bcc Cs(111)/hexagonal Na3P(0001) / r2SCAN+rVV10 / shortest nearest-neighbour distance across the interface 3.58 Å / interface dipole potential 0.38 eV
P4/nmm Ta2Se(001) on P212121 BaGeO3(001) / r2SCAN+rVV10 / shortest nearest-neighbour distance across the interface 2.92 Å / interface dipole potential 0.29 eV
hexagonal Ni3N(10-11)/tetragonal RbN3(112) / r2SCAN+rVV10 / shortest nearest-neighbour distance across the interface 1.89 Å / interface dipole potential 1.73 eV
R-3 MgTiO3(01-12) on P3121 GeO2(10-10) / r2SCAN+rVV10 / shortest nearest-neighbour distance across the interface 1.74 Å
δ-NbN(100)/cubic K2O(111) / r2SCAN+rVV10 / shortest nearest-neighbour distance across the interface 3.04 Å / interface dipole potential 1.20 eV
hexagonal NiSb(10-11)/cubic BaZrO3(100) / r2SCAN+rVV10 / shortest nearest-neighbour distance across the interface 1.91 Å / interface dipole potential 1.04 eV
Heusler Co2FeSi(111)/SiO2(001) [I-42d] / r2SCAN+rVV10 / shortest nearest-neighbour distance across the interface 1.92 Å / interface dipole potential -3.53 eV
cubic SrPd2(110)/cubic GaN(110) / r2SCAN+rVV10 / shortest nearest-neighbour distance across the interface 2.23 Å / interface dipole potential -0.85 eV
tetragonal Zr9S2(001)/monoclinic ScTaO4(010) / r2SCAN+rVV10 / shortest nearest-neighbour distance across the interface 2.18 Å / interface dipole potential 0.20 eV
P63/mmc Ho(10-10) on P43212 SiO2(101) / r2SCAN+rVV10 / shortest nearest-neighbour distance across the interface 2.06 Å
tetragonal TaMoN(001)/orthorhombic Sr3GeO(010) / r2SCAN+rVV10 / shortest nearest-neighbour distance across the interface 2.03 Å / interface dipole potential 0.76 eV
P63/mmc Ta2GaC(0001) on Pna21 MgGeN2(010) / r2SCAN+rVV10 / shortest nearest-neighbour distance across the interface 2.00 Å / interface dipole potential 1.60 eV
CsCl-type NdHg(110)/orthorhombic GeSe(001) / r2SCAN+rVV10 / shortest nearest-neighbour distance across the interface 2.55 Å / interface dipole potential -0.56 eV
trigonal Sc2C(0001)/rhombohedral MgB9N(0001) / r2SCAN+rVV10 / shortest nearest-neighbour distance across the interface 2.55 Å / interface dipole potential 0.20 eV
C15 NdMg2(110)/chalcopyrite ZnSnSb2(110) / r2SCAN+rVV10 / shortest nearest-neighbour distance across the interface 2.68 Å / interface dipole potential -1.24 eV
I4/mmm TiAl3(101) on Ia-3 La2O3(110) / r2SCAN+rVV10 / shortest nearest-neighbour distance across the interface 1.76 Å / interface dipole potential 3.37 eV